DFT results

Crystal  Functional  Remark  Result
SiHCl₂(ads) → SiHCl(ads) + Cl(ads) on the Ru(0001) surface  harmonic transition-state theory on rev-vdW-DF2  this method missed its lab check on barriers; the barrier may be far too high, as the path may not begin at the reactant's lowest pose  log10 of the forward rate constant in s⁻¹ at 200 °C 6.0; log10 of the forward rate constant in s⁻¹ at 300 °C 7.1; log10 of the forward rate constant in s⁻¹ at 400 °C 7.9; log10 of the backward rate constant in site⁻¹ s⁻¹ at 300 °C and unit coverages 1.7
surface reaction H₂O(ads) + Cl(ads) → HCl(ads) + OH(ads) on Mo(110)  harmonic transition-state theory on rev-vdW-DF2  this method missed its lab check on barriers; the saddle is mainly another motion than the bond's breaking  log10 of the forward rate constant in s⁻¹ at 200 °C, per site at unit coverages -0.6; log10 of the forward rate constant in s⁻¹ at 300 °C, per site at unit coverages 1.6; log10 of the forward rate constant in s⁻¹ at 400 °C, per site at unit coverages 3.3; log10 of the backward rate constant in site⁻¹ s⁻¹ at 300 °C and unit coverages 9.6